r2SCAN + T-matrix and Boltzmann transport gives a substitutional Ca impurity at the C site in 4H-SiC (P63mc) (4H polytype, hexagonal (h) C site, charge -1, 1 unpaired electron, Ca relaxed off the site, no free-carrier scattering, averaged over directions) (remark: this method missed its lab check on dopants that give free carriers; the defect's scattering is probably a little low; leaves out scattering by the defect's spin or reorientation; rough, as an atom is too loosely held to be harmonic; its structure depends on the supercell's size) a defect concentration giving Δκ_L/κ_L,0 = −10% at 300 K of 2.6e+18 per cm³ and a defect concentration giving Δκ_L/κ_L,0 = −50% at 300 K of 3.7e+19 per cm³.